Simulation summary

Formula; Symmetry; System; Functional; Remark; ¹⁷O HFC principal value A_ii (lowest in magnitude) [MHz]; ¹⁷O A-tensor eigenvalue of intermediate magnitude [MHz]; ¹⁷O HFC principal value A_ii (greatest in magnitude) [MHz]; Core-polarization contribution to the ¹⁷O isotropic hyperfine coupling constant [MHz]
zinc oxide; -; Sn–Ag defect pair (Sn(Zn)–Ag(Zn)), charge +2, spin 1/2, about C1 symmetry, nucleus: O with 2 Zn at 1.95 to 1.99 Å, 1 Ag at 2.08 Å and 1 Sn at 2.15 Å, 2.08 Å from the atom with the most spin; HSE06; -; 0.07; -0.63; -43.4; 11.9
beta-gallium oxide; -; vacancy–In defect pair (V(O)–In(Ga)), charge +1, spin 1/2, on the Ga site with 4 O at a mean 1.84 Å and the O site with 3 Ga at a mean 1.91 Å, about Cs symmetry, nucleus: O with 4 Ga at 1.92 to 2.08 Å, 3.99 Å from the atom with the most spin; HSE06; this charge is never the stable one; -18.5; -18.9; -28.3; 2.02
baddeleyite-type hafnium oxide; -; Li–C defect pair (Liᵢ–C(O)), charge 0, spin 1/2, on the O site with 4 Hf at a mean 2.20 Å, about C1 symmetry, nucleus: O with 4 Hf at 2.12 to 2.28 Å, 2.72 Å from the atom with the most spin; HSE06; -; -8.34; -8.47; -20.1; 2.91
rutile TiO2; P42/mnm; Pd on Ti's site, charge +2, spin 1, about Cs symmetry, nucleus: O with 3 Ti at 1.91 to 2.04 Å, 2.76 Å from the atom with the most spin, mean of 4 alike; HSE06; a lower, rearranged state exists; 0.36; 0.40; -5.29; 1.49